Simulation summary

| Compound | Symmetry | Functional | Result |
|---|---|---|---|
| BiLaO4 | P2_1, #4 | r²SCAN | volume 15.1 Å³/atom |
| RuSi2 | I4/mmm, #139 | r²SCAN | density 5.88 g/cm³; cohesive energy 5.46 eV/atom; states at Fermi level 0.316 per eV per atom |